First-principles data

With PBEsol on r2SCAN+rVV10 geometries, we obtain for perovskite GdScO3 ((001) film at -1% biaxial strain, space group P21/m, pseudocubic axes a ≤ b) (remark: not checked against measurements) a mean Born effective charge of Gd along a of 4.04 e, a mean Born effective charge of Gd along b of 3.52 e, a mean Born effective charge of Gd along c of 4.05 e, a mean Born effective charge of Sc along a of 4.13 e, a mean Born effective charge of Sc along b of 3.95 e and a mean Born effective charge of Sc along c of 4.04 e.
Calculations on an O-vacancy complex (V_C–O_C) in carbon (C) in Fd-3m (charge -2, spin 1, about Cs symmetry, nucleus: C with 3 C at 1.49 to 1.50 Å, with the most spin) with r2SCAN on HSE06 geometries (remark: in a test radical the isotropic part was over 25% off the all-electron value) yield an isotropic ¹³C hyperfine coupling a of 151 MHz and an axial ¹³C hyperfine coupling b (A∥ = a + 2b) of 30.6 MHz.
Calculations on a surface N atom (bonded to 2 H and Si, and to Si of the adsorbate; donating an H bond to N; 0.1 Å below the adsorbate-free surface's top heavy atom) beside intact adsorbed SiHCl3 on NH2/H-terminated Si(100)-(2×1) (one of each per dimer, all NH2 on the same side of the dimer row) (surface coverage 0.85 nm⁻²) with r2SCAN+rVV10 yield a shortest bond length N-H of 1.02 Å, a longest bond length N-H of 1.03 Å, a bond length N-Si of 1.83 Å, a bond length N-Si (to the adsorbate) of 2.06 Å and a hydrogen-bond length from H to its acceptor (donated to N) of 2.29 Å.
Calculations on an ordered monolayer of the amine C10H6F17N (R-NH2 → RNH2*, R = 1H,1H,2H,2H-perfluorodecyl) on pristine (-111) facet of monoclinic-phase HfO2 with r2SCAN+rVV10 on rev-vdW-DF2 geometries (remark: not checked against measurements; a small difference, which magnifies errors) yield a reaction energy per added molecule (on going from 2.29 to 3.44 per nm², negative if favourable) of -1.6 eV.
Calculations on the Ti interstitial in beta-silicon nitride (charge +1, spin 3/2, about S6 symmetry, nucleus: Si with 4 N at 1.71 to 1.76 Å, 2.82 Å from the atom with the most spin, mean of 6 alike) with r2SCAN on HSE06 geometries yield a net spin on the atom (in its Voronoi cell) of 0.029 electrons.
With HSE06-D3(BJ)//r2SCAN+rVV10, we obtain for the etch reaction InF3(s) + 2 HI(g) → InFI2(g) + 2 HF(g) of bulk InF3 in R-3c (remark: only r2SCAN+rVV10 has a lab check's verdict) an overall reaction energy per atom removed of 1.10 eV.
Calculations on the reaction [C2H5O]* + Ru(PhEt)(Et-chd) → [C2H5O]Ru(PhEt)* + Et-chd (Ru(PhEt)(Et-chd) = (1-ethyl-1,4-cyclohexadiene)(ethylbenzene)ruthenium) at a full inhibitor layer of ethanol (bound by EtOH → C2H5O* + ½ H2; 5.7 per nm²), less one molecule per cell, on bare Ru(0001) (1.57 nm² cell) with r2SCAN+rVV10 (remark: not checked against measurements; from a constrained structure, not a true saddle; the true top may be higher) yield a transition-state energy (relative to the separated reactants) of 2.16 eV and an activation barrier (from the adsorbed state) of 2.82 eV.
Calculations on the surface reaction SiN(CH3)2* → N(CH3)2* + Si* on the Si-terminated TaSi2(10-12) surface with r2SCAN+rVV10//rev-vdW-DF2 (remark: not checked against measurements) yield a reaction energy (each species adsorbed separately) of -0.21 eV.
With transition-state theory on HSE06-D3(BJ)//r2SCAN+rVV10, we obtain for Mo(CO)6 adsorbed on a full inhibitor layer of acetic acid (bound by AcOH + OH* → C2H3O2* + H2O; 3.4 per nm²) on amorphous SiO2 with 4.1 OH/nm² (cell footprint 1.45 nm²) (remark: not checked against measurements; one patch of a glass that a learned potential made; the slab has a lower form; with estimated vibrations) a Arrhenius activation energy of molecular desorption (250 °C) of 0.62 eV, a log10 of the rate constant of molecular desorption in s⁻¹ (150 °C) of 9.0, a log10 of the rate constant of molecular desorption in s⁻¹ (250 °C) of 10.4 and a log10 of the rate constant of molecular desorption in s⁻¹ (350 °C) of 11.4.
Calculations on a Zn atom (bonded to 4 O; 3.97 Å from the defect) at an O vacancy (charge 0; the missing O was bonded to 1 In, 1 Ga and 2 Zn; nearest metals Ga at 1.6 Å, Zn at 1.7 Å, In at 2.4 Å, Zn at 2.6 Å and Zn at 3.3 Å) in amorphous multicomponent oxide with In, Ga and Zn cations in a mole ratio of 1:1:4 with HSE06 on r2SCAN geometries (remark: such values missed their lab check; a learned potential made the glass) yield a quadrupole coupling C_Q of ⁶⁷Zn of -15.6 MHz.
With r2SCAN ΔSCF on r2SCAN+rVV10 geometries, we obtain for an N atom (in N2; bonded to N, and to Ni of the surface) of reacted N2O (split into N2 (on Ni) and O (on Al and Ni)) on clean NiAl(110) slab (surface coverage 1.08 nm⁻²) (remark: its lab check passed, but had no case like this; other products may be lower) a core-level N 1s binding energy (from the Fermi level, calibrated to one measured line) of 400.67 eV.
With HSE06 on r2SCAN+rVV10 geometries, we obtain for the Ruddlesden–Popper (RP) compound Ca3Zr2O7 ((001) film at -2% biaxial strain, space group Cmc21) (remark: not checked against measurements) a theoretical band gap of 5.78 eV.
Calculations on an isolated 0.77 nm thick (100) slab of iridium (Ir) in Fm-3m (4 atomic layers thick, top surface covered by an ordered chlorine overlayer at 6.7 atoms nm⁻², T = 300 K, current ∥ [011]) with PBEsol on rescaled r2SCAN geometries (remark: not checked against measurements) yield a ballistic conductance per width (Fermi level shifted by -0.2 eV) of 15.2 G₀/nm, a ballistic conductance per width (Fermi level shifted by -0.1 eV) of 14.2 G₀/nm, a ballistic conductance per width (Fermi level shifted by +0.1 eV) of 13.0 G₀/nm and a ballistic conductance per width (Fermi level shifted by +0.2 eV) of 10.9 G₀/nm.
With r2SCAN+rVV10, we obtain for a polar tetragonal (P4mm) PbTiO3(001) slab between the (001) faces of two short-circuited platinum electrodes (25 cation planes thick, ending in PbO, fcc Pt strained to fit the film, abrupt single-domain model, planes counted from the interface that the polarization points away from) (remark: not checked against measurements) an out-of-plane polar cation-anion offset in cation plane 1 of 0.47 Å, an out-of-plane polar cation-anion offset in cation plane 2 of 0.32 Å, an out-of-plane polar cation-anion offset in cation plane 3 of 0.46 Å, an out-of-plane polar cation-anion offset in cation plane 4 of 0.33 Å, an out-of-plane polar cation-anion offset in cation plane 5 of 0.46 Å and an out-of-plane polar cation-anion offset in cation plane 6 of 0.33 Å.
With RPBE//rev-vdW-DF2, we obtain for SiIN(C(CH3)(NCH3))(CH3) adsorbed on Si-terminated MnP-type RhSi(011) (axes b < a < c) (remark: the same calculation in rev-vdW-DF2 missed its lab check) a formation energy (against CH4(g), NH3(g), SiH4(g), HI(g) and H2(g)) of 3.19 eV.
Calculations on the reaction MoO2Cl* → MoOCl* + O* on Mo/Si-terminated tetragonal MoSi2(110) with rev-vdW-DF2 (remark: this method puts whole depositions too far uphill) yield a reaction energy (each species adsorbed separately) of -0.33 eV.
With r2SCAN ΔSCF, we obtain for the H–P complex (H_i–P_N) in wurtzite gallium nitride in P6_3mc (charge -1, atom: N with 4 Ga at 1.91 to 1.99 Å, 2.4 Å from the defect) (remark: such values missed their lab check) a core-level N 1s binding-energy shift (relative to the perfect crystal) of -0.93 eV, an initial-state part of the N 1s shift (relative to the perfect crystal) of -0.88 eV and a final-state (screening) part of the N 1s shift (relative to the perfect crystal) of -0.05 eV.
With transition-state theory on rev-vdW-DF2//r2SCAN+rVV10 (no better than guessing on published processes), we obtain for the initial uptake of tetrakis(dimethylamido)hafnium after the inhibitor butylphosphonic acid (100 Pa; a full layer wherever it stays) on pair of bare Ru(0001) and, as its reference, amorphous HfO2 with 6.7 OH/nm² (partial pressure of the precursor: 10 Pa) (remark: this method missed its lab check on sticking probabilities; first steps on ideal surfaces, not a film's selectivity; one patch of a glass that a learned potential made; this approach missed its lab check on selectivity; uptake on HfO2 is rough; uptake on Ru(0001) may be too low) a log10 of the uptake rate on Ru(0001) over that on HfO2 (150 °C) of -63.6 and a log10 of the uptake rate on Ru(0001) over that on HfO2 (250 °C) of -51.3.
Calculations on the aqueous cleavage of the Ge-H bond of GeH(GeH3)2-H (a cluster model of germanium) by water (helped by H3PO4) (explicit solvation by 3 extra waters, 1 molar etchant, direct channel, not via an adduct) with ωB97M-V/SMD//B3LYP-D4 (remark: this method missed its lab check; a structure keeps a stray imaginary mode) yield a Gibbs energy of the reactant complex relative to the separated reactants (25 °C) of 23.3 kJ/mol.
With r2SCAN on r2SCAN+rVV10 geometries, we obtain for an O atom (in C5MoO5; bonded to C, and to 3 Mo of the surface) of the adsorbed product of the step Mo(CO)6 → Mo(CO)5* + CO* on bare Mo(110) surface (surface coverage 0.89 nm⁻²) (remark: the product may have lower forms) a Bader charge of O (ground state) of -1.18 e, a Bader charge of O (with the core hole, counting its charge) of -0.79 e and an adsorbate's gain of Bader electrons with the core hole (which overstates the charge transfer) of 0.80.
With binary-encounter-Bethe (BEB) theory on Hartree-Fock orbitals with an ωB97M-V threshold, we obtain for gaseous GeCl3(NC4H8) (name: trichloro(pyrrolidino)germane) (remark: not checked against measurements) a total electron-impact ionization cross section at 70 eV of 22.9 Å², a total electron-impact ionization cross section at 100 eV of 22.3 Å², a total electron-impact ionization cross section at 200 eV of 17.6 Å², a total electron-impact ionization cross section at 500 eV of 10.2 Å² and a total electron-impact ionization cross section at 1000 eV of 6.17 Å².
Calculations on the gas-phase reaction ZrF4 + NH3 → ZrF3(NH2) + HF with ωB97M(2)//PBE0-D3(BJ) (remark: not checked against measurements) yield a reaction enthalpy at 298 K of 112.5 kJ/mol.
With B2GP-PLYP-D3(BJ)//ωB97X-D3(BJ), we obtain for the gas-phase dissociative ionization e⁻ + c-C4H2F4 → C4HF4⁺ (SMILES FC1(F)[C]=CC1(F)F) (rearranged) + H + 2 e⁻ (parent molecule: 3,3,4,4-tetrafluorocyclobutene) (remark: this method's mean absolute error is over its lab check's limit) a thermochemical threshold energy at 0 K of 12.50 eV.
Calculations on a free-standing (001) film of 6 cation layers cut from brookite (Pbca) TiO2 (indexed on a 9.2 × 5.4 × 5.1 Å cell, with 2 NH3 taken up on each face per 50 Å² cell) with LDA on r2SCAN+rVV10 geometries (remark: not checked against measurements) yield a surface energy (mean of both faces, relative to the crystal and free NH3 at 0 K) of 0.35 J/m2 and an energy change from the bare film (per NH3 taken up, negative if favorable) of -1.523 eV.
With a collision-limit estimate on CCSD(T)//PBE0-D3(BJ), we obtain for the gas-phase reaction Hf(NMe2)3(NC4H8) → Hf(NMe2)3 + NC4H8 (NC4H8: pyrrolidino) (remark: not checked against measurements) a log10 of an upper bound on the high-pressure rate constant in s⁻¹ (200 °C) of -24.1, a log10 of an upper bound on the high-pressure rate constant in s⁻¹ (300 °C) of -16.5 and a log10 of an upper bound on the high-pressure rate constant in s⁻¹ (400 °C) of -11.1.
Calculations on the reaction SiFI(a) → SiF(a) + I(a) on IrSi(011), Si termination, b < a < c axis convention with harmonic transition-state theory on rev-vdW-DF2 (remark: this method missed its lab check on barriers; the saddle has no imaginary mode on a rigid slab) yield a log10 of the forward rate constant in s⁻¹ (200 °C) of 7.5, a log10 of the forward rate constant in s⁻¹ (300 °C) of 8.4, a log10 of the forward rate constant in s⁻¹ (400 °C) of 9.0 and a log10 of the backward rate constant in s⁻¹ (300 °C, per site at unit coverages) of 9.1.
Calculations on [WO2(HPO4)(OH)(H2O)2]⁻ = [WO2(HPO4)(OH)2(H2O)]²⁻ + H⁺ (aqueous) (ligand, in any protonation state: phosphate) with ωB97M-V/SMD//B3LYP-D4 with no outer waters and a literature proton hydration energy (remark: this method missed its lab check; the method's mean absolute error on like measurements is 4.1 log units) yield a pKa at 25 °C of 3.0 and a standard Gibbs energy of reaction at 25 °C of 17.1 kJ/mol.
With HSE06-D3(BJ)//r2SCAN+rVV10, we obtain for the reaction O-H* + InCp → O-In* + CpH (first ligand exchange) on hydroxylated (010) surface of β-Ga2O3 with terminal and bridging OH densities of 5.8 and 5.8 nm⁻², respectively (cell cross-section 1.37 nm² parallel to the surface) (remark: r2SCAN+rVV10 missed its lab check on barriers) an activation barrier (from the adsorbed state) of 0.67 eV, a transition-state energy (relative to the separated reactants) of -0.05 eV, a reverse barrier (from the adsorbed products) of 0.91 eV and an overall barrier (largest rise from any state to a later one, desorption included) of 0.67 eV.
Calculations on a Zn atom (neighbours O at 1.87, 1.95 and 1.96 Å; nearest metal Ga at 3.10 Å) in low-density a-InGaZnO4 (ρ = 5.24 g/cm³) (defect-free, melt-quenched sample 3) with DFT (r2SCAN) (remark: not checked against measurements; a learned potential made the glass) yield an initial-state Zn 1s binding-energy shift (relative to its element's mean in the defect-free film) of 0.80 eV.
With DFT (LDA), we obtain for wurtzite AlN with Y on 50% of the cation sites (stress-free, one quasi-random Al24Y24N48 cell) (remark: the same calculation in HSE06 missed its lab check) a theoretical band gap (counting any defect levels) of 2.18 eV.
Calculations on the gas-phase reaction In(OtBu) → In(OH) + Me2C=CH2 with ωB97M-V//PBE0-D3(BJ) (remark: not checked against measurements) yield an activation enthalpy at 298 K (one step) of 257.5 kJ/mol, a Gibbs energy of activation at 298 K and 1 bar (one step) of 255 kJ/mol, a Gibbs energy of activation at 500 K and 1 bar (one step) of 253 kJ/mol and a Gibbs energy of activation at 700 K and 1 bar (one step) of 251 kJ/mol.
Calculations on one Ti atom on free-standing monolayer GaSe with one Se vacancy in the upper face with RPBE on r2SCAN+rVV10 geometries (remark: not checked against measurements; may not be converged; a trap on the path costs more to leave; from below, a trap on the path costs more to leave; leaving the opening costs more) yield a barrier to pass through the sheet from where it lands (from above) of 0.72 eV and a barrier to pass through the sheet from where it lands (from below) of 0.00 eV.